## 4H-silicon carbide (P63mc), complex formed by F at an interstitial site and a Be dopant on a Si site, 4H polytype, charge 0, spin 1/2, on the hexagonal site of Si, about Cs symmetry, nucleus: C with 4 Si at 1.88 to 1.89 Å, 2.87 Å from the atom with the most spin, mean of 2 alike
PBEsol on HSE06 geometries results
isotropic ¹³C hyperfine coupling a: 9.28 MHz
axial ¹³C hyperfine coupling b (A∥ = a + 2b): 4.68 MHz
net spin on the atom (in its Voronoi cell): 0.042 electrons

## monoclinic ZrO2 (P21/c), Se on O's site, on the O site with 3 Zr neighbours at a mean 2.09 Å, net spin 1 μB at charge +3 and 0 μB at charge +2
r2SCAN results
remark: it has rearranged away from the named sites; one charge is never the lowest (negative U); this method missed its lab check
transition level above valence band (+3/+2): 0.71 eV
transition level below conduction band (+3/+2): 3.44 eV

## amorphous oxide of Ga and Zn in the atomic ratio 1:5, Zn atom (bonded to 4 O; 3.35 Å from the defect) at interstitial H (charge -1; as H on metal; nearest metals Zn at 1.6 Å, Ga at 1.7 Å, Ga at 3.1 Å, Zn at 3.2 Å and Zn at 3.4 Å)
LAK on r²SCAN geometries results
remark: such values missed their lab check; a learned potential made the glass; usually not the lowest form at this charge
quadrupole coupling C_Q of ⁶⁷Zn: -21.9 MHz

## fluorine-doped 2H-WS2 (P63/mmc) at a doping level of 3.7×10²⁰ atoms/cm³ (1% S-site substitution), bulk layered crystal, periodic array of neutral dopants, at the undoped r2SCAN+rVV10 lattice, site symmetry m
r²SCAN+rVV10 results
remark: not checked against measurements; another form is close in energy, and other methods may prefer it
mean nearest-neighbor distance of F: 2.342 Å
shortest nearest-neighbor distance of F: 2.162 Å
longest nearest-neighbor distance of F: 2.702 Å
displacement of F from the lattice site: 0.38 Å
magnetic moment per dopant: 1 μB
mean nearest-neighbor distance of the replaced atom in the undoped host: 2.409 Å

## a-InGaZnO4 with OH coverage of 6.9 nm⁻², surface O atom (bonded to Ga and In, and to Sn of the adsorbate; 1.2 Å below the adsorbate-free surface's top heavy atom) beside the adsorbed product of the step O-SnMe3* + H2O → O-SnMe2(OH)* + CH4 (earlier: SnMe4 binds at O-H and loses Me as CH4), adsorption density 0.86 nm⁻²
r²SCAN on r²SCAN+rVV10 geometries results
remark: one small patch, and a learned potential made the glass; the surface is metastable, as it has a lower form; the product may have lower forms
Bader charge of O (ground state): -1.28 e
Bader charge of O (with the core hole, counting its charge): -0.79 e

## Lu-substituted polar orthorhombic ZrO2 with Lu on 6.25% of cation sites and 1.56% of the O sites vacant to compensate it, epitaxially strained to the (001) plane of the polar phase at -2% biaxial strain, in its own lowest-energy orientation, single Zr30Lu2O63 SQS
r²SCAN+rVV10 results
volume per cation site: 34.02 Å³
mean in-plane stress (positive if tensile): -1.2 GPa

## (01-12) facet of InF3, ligand transfer F* + AlCl(CH3)2 → CH3* + AlFCl(CH3), which hands CH3 to a top In atom (originally bonded to 6 F; already with 2 CH3 in place of as many F), surface area of 1.17 nm² per cell
rev-vdW-DF2//r²SCAN+rVV10 results
remark: not checked against measurements
adsorption energy before reaction (negative if bound): -2.32 eV

## 3C-gallium(III) phosphide, complex formed by a Si dopant on a Ga site and an O dopant on a P site, charge +1, spin 1/2, about Cs symmetry, nucleus: O with 1 Si at 1.64 Å and 1 Ga at 2.00 Å, part of the defect, 2.96 Å from the atom with the most spin
DD-PBE0 on HSE06 geometries results
remark: this charge is never the stable one
isotropic ¹⁷O hyperfine coupling a: -147 MHz
axial ¹⁷O hyperfine coupling b (A∥ = a + 2b): -4.64 MHz
quadrupole coupling eQVzz/h of ¹⁷O: -5.25 MHz
net spin on the atom (in its Voronoi cell): 0.086 electrons

## H3O⁺-assisted hydrolysis of AlF2(H2O)–NHAl(OH)2(H2O) (a cluster mimicking AlN) at the Al–N bond in water, hydrolytic pathway, 1 M etchant, 3 added explicit waters
PBE0-D3(BJ)/SMD//B3LYP-D4 results
remark: this method missed its lab check; includes the metal's uptake of water; the metal may hold too few waters; forms with a further bridge, which can be much lower, were left out
Gibbs energy of the reactant complex relative to the separated reactants (25 °C): -19.3 kJ/mol
Gibbs energy of the transition state relative to the separated reactants (Al-N breaks, 25 °C): 41.2 kJ/mol
Gibbs energy of the product complex relative to the separated reactants (25 °C): -73.2 kJ/mol

## NiSi2 (nickel disilicide) (Fm-3m), O trapped at a vacancy of Si, 1 Si and 2 Ni around the O atom, energy to form the vacancy counted, O2 gas as the O source, removed Si placed in a pure Si reservoir
PBEsol on rescaled r²SCAN geometries results
remark: not checked against measurements
solution energy (without zero-point energy): -0.58 eV
solution energy (with zero-point energy from r2SCAN): -0.55 eV

## a-InGaZnO (In:Ga:Zn = 3:1:1), O atom (bonded to 3 In and 1 Zn; 2.84 Å from the defect) at an O vacancy (charge 0; the missing O was bonded to 2 In and 2 Zn; nearest metals Zn at 1.6 Å, Zn at 1.8 Å, In at 1.8 Å, In at 2.5 Å and Zn at 3.7 Å)
r2SCAN results
remark: not checked against measurements; a learned potential made the glass; with the core hole its sign may differ
initial-state O 1s binding-energy shift (relative to its element's mean in the defect-free film): -0.03 eV
initial-state O 1s binding-energy shift (relative to the same atom without the defect): 0.02 eV

## reaction of adsorbed BH3 with adsorbed F to give adsorbed BH2 and adsorbed HF on Ir(211) pre-covered with 12.8 F atoms per nm², in-plane cell area 1.09 nm²
RPBE//rev-vdW-DF2 results
remark: a bond is so stretched that an adsorbate may be little more than its pieces; the layer rearranges into a higher form than its reference, and a lower one may exist; an adsorbed state may be short-lived
reverse activation barrier from the separately adsorbed products: 1.89 eV

## hexagonal gallium(III) nitride, complex formed by a Ge dopant on a Ga site and a Ca dopant on a Ga site, charge +1, spin 1/2, about C1 symmetry, nucleus: N with 3 Ga at 1.96 to 1.98 Å and 1 Ca at 2.25 Å, with the most spin
r²SCAN on HSE06 geometries results
remark: in a test radical the isotropic part was over 25% off the all-electron value
isotropic ¹⁴N hyperfine coupling a: 44.0 MHz
axial ¹⁴N hyperfine coupling b (A∥ = a + 2b): 30.9 MHz

## a-InGaZnO (In:Ga:Zn = 5:1:6), O atom (bonded to 3 In and 1 Zn; 2.38 Å from the defect) at interstitial H (charge -1; as a hydroxyl; nearest metals Zn at 2.3 Å, In at 2.5 Å, Ga at 2.8 Å, In at 3.0 Å and Zn at 3.2 Å)
r2SCAN results
remark: such values missed their lab check; a learned potential made the glass; it may ionize in a larger cell; metals trap two of the electrons, and in HSE06 such forms are almost never as stable as charge +1; includes a lasting rearrangement of the glass
quadrupole coupling C_Q of ¹⁷O: 1.99 MHz
field-gradient asymmetry η: 0.79

## a-InGaZnO (In:Ga:Zn = 1:4:1), In atom (neighbours O at 2.02, 2.05, 2.10, 2.13 and 2.59 Å; nearest metal Ga at 3.15 Å; 7.07 Å from the defect) at an O vacancy holding one H (charge 0; as H on metal; the missing O was bonded to 1 In, 1 Ga and 1 Zn; nearest metals Zn at 2.3 Å, Ga at 2.4 Å, In at 2.6 Å, Ga at 2.9 Å and Zn at 3.1 Å)
r2SCAN results
remark: not checked against measurements; a learned potential made the glass; this method's Ga and In couplings were 30 to 70% too small in two measured radicals; the isotropic part lacks core polarization; this form is never the stable one in HSE06
isotropic ¹¹⁵In hyperfine coupling: 64.7 MHz
principal ¹¹⁵In hyperfine value (smallest in size): 63.5 MHz
principal ¹¹⁵In hyperfine value (middle in size): 63.9 MHz
principal ¹¹⁵In hyperfine value (largest in size): 66.7 MHz

## zinc-blende aluminum arsenide (F-43m), Be dopant on an Al site, charge -1, atom: As with 1 Be at 2.31 Å and 3 Al at 2.45 Å, 2.3 Å from the defect
r²SCAN ΔSCF results
remark: such values missed their lab check; one k-point can split like atoms by about 0.3 eV
core-level As 3d binding-energy shift (relative to the perfect crystal): -0.57 eV
initial-state part of the As 3d shift (relative to the perfect crystal): -0.58 eV
final-state (screening) part of the As 3d shift (relative to the perfect crystal): 0.01 eV

## amorphous oxide of In and Ga in the atomic ratio 1:1, Ga atom (bonded to 4 O; 2.61 Å from the defect) at interstitial H (charge +1; as a hydroxyl; nearest metals Ga at 2.5 Å, In at 2.6 Å, Ga at 2.6 Å, Ga at 2.7 Å and In at 2.8 Å)
r2SCAN results
remark: such values missed their lab check; a learned potential made the glass; includes a lasting rearrangement of the glass
quadrupole coupling C_Q of ⁷¹Ga: 7.4 MHz
field-gradient asymmetry η: 0.73

## diamond-cubic germanium, substitutional Ru, at the measured lattice, charge -1, spin 1/2, about C3v symmetry, nucleus: Ru with 4 Ge at 2.34 to 2.37 Å, part of the defect and with the most spin
PBEsol on HSE06 geometries results
remark: not checked against measurements; sensitive to the k-mesh; rough, as it's sensitive to the k-mesh
quadrupole coupling eQVzz/h of ¹⁰¹Ru: -53.3 MHz

## an O vacancy holding one H in amorphous In-Ge oxide (In:Ge = 5:1)
HSE06 results
remark: a learned potential made the glass; not checked against measurements
standard deviation over sites of the reaction energy per H of filling the vacancy from H2 gas (charge 0 when empty and +1 when filled, Fermi level at the conduction band minimum): 0.30 eV
standard deviation over sites of the reaction energy per H of filling the vacancy from H2 gas (charge +2 when empty and +1 when filled, Fermi level at the conduction band minimum): 0.43 eV

## Mg on Ga's site with added H near the interface of Si3N4 on the polar faces of GaN, distance from interface 1 0.9 Å, within GaN, (0001) Ga-face in contact with Si3N4
r2SCAN results
remark: one site in one model; its depth differs with its charge; this method missed its lab check
N-H bond length (charge state 0): 1.023 Å
harmonic N-H stretch wavenumber (charge state 0): 3391 cm-1
anharmonic N-H stretch wavenumber (charge state 0): 3231 cm-1
harmonic N-D stretch wavenumber (charge state 0): 2478 cm-1
anharmonic N-D stretch wavenumber (charge state 0): 2392 cm-1

## InP (indium(III) phosphide) (P63mc), cleavage on the (10-10) plane, wurtzite, cleaved across the 2.41 Å interlayer spacing, mixed In/P termination on both faces
r²SCAN+rVV10 on r²SCAN geometries results
remark: not checked against measurements
relaxed work of separation (both faces together, in the 1×1 cell): 1.496 J/m²
rigid work of separation (both faces together, unrelaxed): 2.26 J/m²
peak traction (in rigid separation, estimated at r2SCAN's peak opening): 14.4 GPa

## amorphous oxide of In and Ga in the atomic ratio 1:2, In atom (bonded to 5 O at 2.07 to 2.15 Å), non-defective cell, melt-quench realization 5
r²SCAN with semicore states results
remark: such values missed their lab check, which had only other elements; a learned potential made the glass
quadrupole coupling C_Q of ¹¹⁵In: 302 MHz

## reaction Co(CH2CHCH2)(CO)3* + H* → Co(CO)3* + CH3CHCH2* on the Co(0001) surface
rev-vdW-DF2 results
remark: this method puts whole depositions too far uphill; a ligand is bound by another atom than usual
reaction energy (each species adsorbed separately): -0.21 eV

## A-lanthana, complex formed by a vacant O site and an Al dopant on a La site, charge 0, on the O site with 4 La at 2.37 to 2.45 Å, atom: Al with 3 O at 1.84 to 1.86 Å, part of the defect
PBEsol ΔSCF on r²SCAN geometries results
remark: such values missed their lab check, which had only other elements
core-level Al 2p binding-energy shift (relative to Al on La's site at charge 0): -0.72 eV

## amorphous Si52N56H16 (a model of Si-rich SiN:H at 13 at.% H concentration), one He atom
transition-state theory on r²SCAN+rVV10 results
remark: not checked against measurements; the glass is a bond-switching model; uncertain by an order of magnitude or more; a real film may be far more permeable
log10 of the permeability in mol/(m s Pa) (dilute gas, 25 °C, median over 5 cells): -35.9
log10 of the permeability in mol/(m s Pa) (dilute gas, 200 °C, median over 5 cells): -27.6
log10 of the permeability in mol/(m s Pa) (dilute gas, 400 °C, median over 5 cells): -23.4

## zinc-blende Si0.5Ge0.5, complex formed by a vacant Ge site and a C dopant on a Si site, ordered compound, not a random alloy, M_tot(q = -1) = 1 μB, M_tot(q = -2) = 0 μB
HSE06 results
remark: the same atoms are lower as another defect; such values missed their lab check
relaxation energy (charge -1, from the geometry of charge -2): 0.17 eV
Huang Rhys factor (charge -1, from the geometry of charge -2): 7.2
effective phonon energy (charge -1, along the -1/-2 configuration coordinate): 24 meV
relaxation energy (charge -2, from the geometry of charge -1): 0.14 eV
Huang Rhys factor (charge -2, from the geometry of charge -1): 6.3
effective phonon energy (charge -2, along the -1/-2 configuration coordinate): 22 meV

## bare tetragonal SrTiO3(001), SrO-ended, ordered monolayer of the phosphonic acid C8H19O3P (R-PO(OH)2 → RPO3H* + H*, R = octyl, H* on a surface anion), Γ = 4.95 molecules nm⁻², 3/cell
optB88-vdW on rev-vdW-DF2 geometries results
remark: not checked against measurements
reaction energy per molecule (from the uncoated surface and the gas, negative if favourable): -3.70 eV

## amorphous In-Zn oxide (In:Zn = 1:2), In atom (bonded to 5 O; 2.57 Å from the defect) at interstitial H (charge +1; as a hydroxyl; nearest metals In at 2.5 Å, In at 2.5 Å, In at 2.6 Å, In at 2.7 Å and In at 3.5 Å)
HSE06 on r²SCAN geometries results
remark: such values missed their lab check, which had only other elements; a learned potential made the glass; includes a lasting rearrangement of the glass; the sign means little, as η is near 1
quadrupole coupling C_Q of ¹¹⁵In: -211 MHz

## α-cristobalite SiO2(101) with OSi(CH3)3 and OH surface densities of 2.4 and 2.4 nm⁻², respectively, band of the Si-O stretch of OH bonded to Si (one mode per cell) at the reacting site after the step O-H* + HfCl4 → O-HfCl3* + HCl, in-plane cell area of 1.6 nm²
PBEsol results
remark: not checked against measurements; one of several forms of this termination; the product may have lower forms; rough, from few k-points
infrared intensity (per cell, summed over both in-plane directions): 55 km/mol

## F-doped Mo(110)/bilayer graphene coincidence interface, solute coverage of one atom per 1.12 nm², surface unit cells matched 16:22, relative rotation 6.2°, -0.1% and -2.6% strain on graphene
RPBE+D4 results
remark: the same calculation in r2SCAN missed its lab check; an idealized interface, with no sites tried inside the graphene; its dispersion energy is unsure; its electronic state is unsure
Rice-Wang change in the work of separation per solute atom (negative if embrittling) (solute on the graphene fracture surface): 1.42 eV

## bare W(110), N atom (in C4H12N2Ti; bonded to 2 C and Ti) of the adsorbed product of the step Ti(NMe2)3* → Ti(NMe2)2* + NMe2* (earlier: Ti(NMe2)4 dissociates at its bond to NMe2), coverage 0.88 per nm²
r²SCAN+rVV10 results
remark: the product may have lower forms
shortest bond length N-C: 1.44 Å
longest bond length N-C: 1.45 Å
bond length N-Ti: 1.94 Å
height above the adsorbate-free surface's top heavy atom: 3.9 Å

## Ru(CO)3(ads) → Ru(CO)2(ads) + CO(ads) on mixed-terminated (Al/Ru) RuAl(110)
rev-vdW-DF2 results
remark: this method puts whole depositions too far uphill
reaction energy (each species adsorbed separately): -0.23 eV